Calculated properties

compound, symmetry, theory, V/N [A^3/atom]
InAuSc2, "P4/mmm, No. 123", PET-MAD-S 1.6 (machine-learned potential), 21
Li2CdCl2Br2, Cmmm, r2SCAN, 23